We ran PBE0@PBE on CdZn3S3Se [Cm] (+0.8% biaxial strain in the (001) plane) and found that its theoretical E_gap is 3.18 eV.

We ran HSE06@PBE on Al4PAsSb2 [Cm] and found that its theoretical E_gap is 1.49 eV.

We ran HSE06@PBE on Li4H3O3Cl [P2_1/m] and found that its theoretical E_g (direct) is 6.406 eV.

We ran PBEsol on HfTiCu2Ge2 [I4mm] and found that its V/N is 15.0 A^3/atom.

When SnNb2S6 [P-3m1] is calculated with r2SCAN+rVV10, the lowest zone-centre optic mode frequency (negative when imaginary) is 25.33 cm^-1.

We ran LDA on Si4CGe3 [Amm2] and found that its density of states within about 0.2 eV of the Fermi energy is 0.105 states/eV per atom.

Experiment gives SnO2 (P42/mnm) a density of 7 g/cm³ (288 to 298 K). We ran r2SCAN on SnO2 [P42/nmc] and found that its density is 7.318 g/cc, its unit cell dimension a is 3.549 Å and its lattice parameter c is 5.429 Å.

When a two-dimensional crystal of indium monoselenide (InSe) (+1% biaxial strain in its plane) is calculated with PBE0@PBE, the ionization energy is 6.70 eV.

We ran PET-OMAD-S (machine-learned potential) on Lu2ScIn9 [P-3m1] and found that its polycrystalline shear modulus in the Voigt-Reuss-Hill approximation is 22.93 GPa, its polycrystalline Young's modulus (Hill) is 61.26 GPa, its elastic stiffness coefficient c11 is 95.87 GPa, its elastic stiffness coefficient c12 is 48.35 GPa, its elastic stiffness coefficient c13 is 43.23 GPa and its elastic stiffness coefficient c33 is 99.04 GPa.

We ran PBE on Na2HCl [R-3m] (-1% biaxial strain in the (10-10) plane) and found that its ε_zz (z normal to the (10-10) plane) is 0.820 %.

We ran PBEsol on SnGe [R3m] (+2% biaxial strain in the (0001) plane) (remark: doubtful) and found that its energy relative to the unstrained structure is 6.621 meV per atom.

We ran PBEsol on TaW7 [C2/m] (-1.5% biaxial strain in the (001) plane) and found that its theoretical E_gap is 0.00 eV.

We ran PET-OMat-S (machine-learned potential) on GaSn3 [Fm-3m] and found that its E_form is 0.06 eV atom⁻¹.

We ran vdW-DF-C09 on rutile-type iridium oxide (+0.75% biaxial strain in the (001) plane) and found that its density of states within about 0.2 eV of the Fermi energy is 0.483 states/eV per atom, its energy relative to the unstrained structure is 1.888 meV per atom and its direction-averaged in-plane stress σ_ip (positive for tension) is 3.450 GPa.

When Zr2Ti2CN3 [R-3m] is calculated with MACE-MPA-0 (machine-learned potential), the polycrystalline shear modulus in the Voigt-Reuss-Hill approximation is 152.2 GPa, the polycrystalline Young's modulus (Hill) is 381.4 GPa, the elastic stiffness coefficient c11 is 447.6 GPa, the elastic stiffness coefficient c12 is 144.5 GPa, the elastic stiffness coefficient c13 is 172.0 GPa and the elastic stiffness coefficient c33 is 449.8 GPa.

We ran PBEsol on Li6CSe [P-6m2] and found that its V/N is 13.0 A^3/atom.